Simulation summary

Formula  Case  Functional  Remark  Result
conversion of adsorbed Ru(C2H5) and adsorbed oxygen into adsorbed Ru(CH3CH) and adsorbed OH on Ru(0001)  -  optB88-vdW//rev-vdW-DF2  this method puts whole depositions too far uphill  ΔE of reaction with adsorbates at infinite separation 0.57 eV
clean monoclinic ZrO2(-111) surface  etch step *OH + *OH → *O + H2O(g) (H2O forming from OH and a neighbouring OH; once the site has reacted with 2 HBr), 1.33 nm² slab cell  r²SCAN+rVV10  not checked against measurements; the initial surface may have a lower form  overall reaction energy to the desorbed products 2.58 eV; reaction energy to the adsorbed products, before desorption 0.77 eV
CH2OH* → CH2* + OH* on Si-terminated IrSi(011) (lattice parameters b < a < c)  -  rev-vdW-DF2  not checked against measurements  ΔE of reaction with adsorbates at infinite separation -1.34 eV
reaction AlH(acac)* → AlH* + acac* on Al-terminated θ-CuAl2(001)  acac: acetylacetonate  RPBE//rev-vdW-DF2  this method puts whole depositions too far uphill; the surface itself rearranges  ΔE of reaction with adsorbates at infinite separation 0.19 eV
amorphous TiO2 surface with an OH density of 4.1 nm⁻²  reaction [C2H3O2]* + Hf(NMe2)4 → NMe2* + [C2H3O2]Hf(NMe2)3* (Hf(NMe2)4 = tetrakis(dimethylamido)hafnium) at a full inhibitor layer of acetic acid (bound by AcOH + OH* → C2H3O2* + H2O; 4.1 per nm²), in-plane cell area 1.46 nm²  HSE06-D3(BJ)//r²SCAN+rVV10  not checked against measurements; in the adsorbed product the ligand only bridges to the surface; one patch of a glass that a learned potential made  reaction energy from the separated reactants to the adsorbed products -0.72 eV
dissociation of adsorbed AlH2 into adsorbed AlH and H on Rh(111)  -  rev-vdW-DF2  this method puts whole depositions too far uphill; a bond is so stretched that an adsorbate may be little more than its pieces  ΔE of reaction with adsorbates at infinite separation -0.06 eV
bare (0001) surface of β-Si3N4  etch step CHF3(g) → CHF (on 1 N) + 2 F (each on 1 Si), with the surface's Si-N parted (CHF3 breaking its C-F bond), A_cell = 1.50 nm²  rev-vdW-DF2//r²SCAN+rVV10  not checked against measurements; the surface is metastable, as it has a lower form  energy change on forming the product from the separated reactants -5.39 eV
bare W(110)  reaction HfCp2Me2 → Hf(C5H5)2Me* + Me* (HfCp2Me2 = bis(cyclopentadienyl)dimethylhafnium) at a full inhibitor layer of (dimethylamino)trimethylsilane (bound by SiMe3(NMe2) → SiC5H14N* + ½ H2; 2.0 per nm²), 1.48 nm² cell  optB88-vdW//r²SCAN+rVV10  not checked against measurements; a product has no bond to the surface, and might desorb; the inhibitors move aside, over an unknown barrier  reaction energy from the separated reactants to the adsorbed products -0.03 eV
(CH3)2NNH2* → N(CH3)2* + NH2* on the Mo/N-terminated β-Mo2N(001) surface  -  rev-vdW-DF2  not checked against measurements  ΔE of reaction with adsorbates at infinite separation -1.80 eV
a-MgSiO3  reaction Mg-O + HF → Mg-F + H-O of one molecule with one Mg-O bond, at one 3.05 Å bond picked as typical, with the attacked Mg bonded to 5 O, and the leaving O to 2 Si at angles of 77° and 149° to the bond  r²SCAN on r²SCAN+rVV10 geometries  the same calculation in r2SCAN+rVV10 missed its lab check on reaction energies; a learned potential made the glass; other bonds change too; the search is unsure in glasses with a metal; the attacked bond doesn't fully break; counted from a lower form of the glass  ΔE_r with respect to the isolated gas molecule and the empty glass host (exothermic if < 0) 0.38 eV
bond-breaking step that turns adsorbed CH3N(CH)CH2 into adsorbed CH3N(CH)CH plus hydrogen adatom on Al/Ir-terminated IrAl(110)  -  rev-vdW-DF2  not checked against measurements  ΔE of reaction with adsorbates at infinite separation -0.23 eV
amorphous Al2O3 surface with an OH density of 7.2 nm⁻²  reaction OH* + pyrrole → NC4H4* + H2O, in-plane cell area 1.11 nm²  ωB97M-V//r²SCAN+rVV10  not checked against measurements; one patch of a glass that a learned potential made; other bonds change too; the slab has a lower form  reaction energy from the separated reactants to the adsorbed products -0.09 eV; ΔE, separated reactants → separated products 0.94 eV; desorption energy E_des of the gas-phase product 1.03 eV
cyclo[CH(O)CH2CH2CHCHCH]* → chd* + O* on Mo(110)  chd: 1,3-cyclohexadiene  rev-vdW-DF2  not checked against measurements  ΔE of reaction with adsorbates at infinite separation -1.32 eV
Si(100)-(2×1) with H-Si-Si-H surface dimers (one H per dimer atom)  reaction Si-H* + Ru(EtCp)(dmpd) → Si-Ru(dmpd)* + EtCpH (with further changes of bonds; Ru(EtCp)(dmpd) = (2,4-dimethylpentadienyl)(ethylcyclopentadienyl)ruthenium), in-plane cell area 1.18 nm²  r²SCAN+rVV10  not checked against measurements; other bonds change too  ΔE, separated reactants → separated products 0.55 eV; desorption energy E_des of the gas-phase product 0.22 eV
reaction Ti(CH3CH(CH3)O)3(NH2)* → Ti(CH3CH(CH3)O)2(NH2)* + CH3CH(CH3)O* on N/Ti-terminated TiN(100)  -  rev-vdW-DF2  this method puts whole depositions too far uphill  ΔE of reaction with adsorbates at infinite separation 1.36 eV
the reaction SiHCl3* → SiHCl2* + Cl* on Si/Ti-terminated C54-TiSi2(131) (axes a < b < c)  -  r²SCAN+rVV10//rev-vdW-DF2  not checked against measurements  ΔE of reaction with adsorbates at infinite separation -2.09 eV
clean Cu(111) surface  reaction [CH3S]* + Hf(NMe2)4 → NMe2* + [CH3S]Hf(NMe2)3 (Hf(NMe2)4 = tetrakis(dimethylamido)hafnium) at a full inhibitor layer of methanethiol (bound by MeSH → CH3S* + ½ H2; 6.1 per nm²), in-plane cell area 1.48 nm²  optB88-vdW//r²SCAN+rVV10  not checked against measurements; the separated products may be too high  ΔE, separated reactants → separated products 1.41 eV
the reaction C2H4* → CH2CH* + H* on Si-terminated tetragonal WSi2(112)  -  rev-vdW-DF2  not checked against measurements  ΔE of reaction with adsorbates at infinite separation 0.11 eV
amorphous HfO2 with 6.7 OH per nm²  reaction O-H* + Ru(EtCp)2 → O-Ru(EtCp)* + EtCpH (Ru(EtCp)2 = bis(ethylcyclopentadienyl)ruthenium) at a full inhibitor layer of trimethoxy(propyl)silane (bound by Si(nPr)(OMe)3 + H* → SiC5H13O2* + CH4O; 2.5 per nm²), less one molecule per cell,, 1.19 nm² cell  HSE06-D3(BJ)//r²SCAN+rVV10  not checked against measurements; a surface atom is drawn up, over an unknown barrier; one patch of a glass that a learned potential made; the separated products may be too high  ΔE, separated reactants → separated products 3.20 eV
reaction of adsorbed TiI with adsorbed H to give adsorbed Ti and adsorbed HI on the Al-terminated (110) surface of Al3Ti  -  r²SCAN+rVV10//rev-vdW-DF2  this method puts whole depositions too far uphill  ΔE of reaction with adsorbates at infinite separation 2.42 eV
OH-terminated amorphous SiO2 (4.1 groups/nm²) bearing O-Ru(PhEt)(Et-chd·H)* formed from Ru(PhEt)(Et-chd) and O-H*  reaction Ru(PhEt)(Et-chd·H)* + H2 → Ru(Et-chd·H)(H2)* + PhEt, in-plane cell area 1.45 nm²  HSE06-D3(BJ)//r²SCAN+rVV10  not checked against measurements; one patch of a glass that a learned potential made; the precursor's own reaction is doubtful; the slab has a lower form  ΔE, separated reactants → separated products 1.32 eV
decomposition CH2OH* → CHOH* + H* over Ni-terminated δ-Ni2Si(100), indexed with b < a < c  -  r²SCAN+rVV10//rev-vdW-DF2  not checked against measurements  ΔE of reaction with adsorbates at infinite separation 0.35 eV
GaN (10-10) surface, otherwise clean  reaction Ga(CH3)2* + H* → GaCH3* + CH4(g) (elimination from an adsorbed fragment; the group's CH3 leaves with the other site's H) at two bonded surface atoms (Ga-H and N-Ga(CH3)2), in-plane supercell area 1.32 nm²  HSE06-D3(BJ)//r²SCAN+rVV10  not checked against measurements  reaction energy ΔE_r to the isolated products 0.89 eV; reaction energy to the adsorbed products, before desorption 0.58 eV; desorption energy E_des (gaseous product) 0.31 eV
reaction Ni(tmeda)(C2H5)Cl* → Ni(tmeda)Cl* + C2H5* on Al/Ni-terminated NiAl(110)  tmeda: tetramethylethylenediamine  r²SCAN+rVV10//rev-vdW-DF2  this method puts whole depositions too far uphill  ΔE of reaction with adsorbates at infinite separation -0.72 eV
the reaction cyclo[CCCHCHCH]* → CCHCHCHC* on Sc/Si-terminated ScSi(010) (axes c < a < b)  -  optB88-vdW//rev-vdW-DF2  not checked against measurements  ΔE of reaction with adsorbates at infinite separation 0.45 eV
the reaction CHCCHCHC* → CCHCHC* + CH* on Al-terminated γ-TiAl(110)  -  r²SCAN+rVV10//rev-vdW-DF2  not checked against measurements; the slab's lower magnetic state isn't used  ΔE of reaction with adsorbates at infinite separation -0.53 eV
a-HfSiO4  reaction Si-O + H2O → Si-OH + H-O of one molecule with one Si-O bond, for one 1.68 Å Si–O bond selected for low product energy, attacked Si coordinated by 4 O, leaving O by 2 Si, Si–O–Si angle 130°  PBE0-D3(BJ) on r²SCAN+rVV10 geometries  the same calculation in r2SCAN+rVV10 missed its lab check on reaction energies; a learned potential made the glass; other bonds change too; the search is unsure in glasses with a metal  ΔE_r with respect to the isolated gas molecule and the empty glass host (exothermic if < 0) -0.96 eV
dissociation of adsorbed C2H6 into adsorbed C2H5 and H on Ir(111)  -  r²SCAN+rVV10//rev-vdW-DF2  not checked against measurements  ΔE of reaction with adsorbates at infinite separation -0.28 eV
dissociation of adsorbed CNH2 to adsorbed NH2 and C on the Ru/Si termination of CsCl-type RuSi(110)  -  rev-vdW-DF2  not checked against measurements  ΔE of reaction with adsorbates at infinite separation 0.41 eV
cleavage of chlorine from surface-bound SiCl2F, with SiClF and Cl both staying adsorbed, on tetragonal MoSi2(112) terminated by silicon  -  r²SCAN+rVV10//rev-vdW-DF2  not checked against measurements  ΔE of reaction with adsorbates at infinite separation -0.27 eV
H-terminated Si0.5Ge0.5(001)-(2×1) apart from the reaction site, pseudomorphically strained to Si (−2.0%)  reaction Cl* + H* → HCl(g) (recombinative desorption) at neighbouring atoms of two dimers in one row (Si-Cl and Ge-H), in-plane supercell area 2.36 nm²  rev-vdW-DF2//r²SCAN+rVV10  not checked against measurements; a state with two lone dangling bonds may have a lower, spin-polarized form; one random arrangement of the alloy  reaction energy ΔE_r to the isolated products 2.78 eV
reaction NbHCp2* → NbCp2* + H* on Si-terminated NbSi2(10-12)  -  r²SCAN+rVV10//rev-vdW-DF2  this method puts whole depositions too far uphill  ΔE of reaction with adsorbates at infinite separation -0.23 eV